First-principles data

Formula	Symmetry	Functional	Remark	Magnetic moment per atom [Bohr magnetons per atom]
KCuCrO4F	Pna21	r²SCAN	the magnetic order is undecided	0.00
TiZr2N4	Pnma	r²SCAN	-	0.00
Ra4Ba4PtHf7O24	P-3m1	r2SCAN+rVV10	-	0.00
SiP	P-3m1	r2SCAN+rVV10	-	0.00
AuCu3As	P4/nmm	r2SCAN+D4	-	0.00
CTe2	Cmce	HSE06+D3	-	0.00
TaTcSi	Ima2	r²SCAN	-	0.00
Mo4O9F3	R3	r²SCAN	the magnetic order is undecided	0.04
Ca2ReO8As	C2	r²SCAN	-	0.00
BaGe2PN5	P2_12_12_1	r2SCAN+rVV10	-	0.00
ScBa3Te5	P6_3/mcm	r2SCAN+rVV10	-	0.00
Ni5Fe	Cmmm	r²SCAN	-	1.11
pyrochlore NbTlO3	-	r2SCANh	-	0.00
Cs2GeICl3	Pnma	r2SCAN+rVV10	-	0.00
SrBaPH	P2_1/c	r2SCAN+rVV10	-	0.00
IrZnTe	F-43m	r2SCAN+rVV10	-	0.00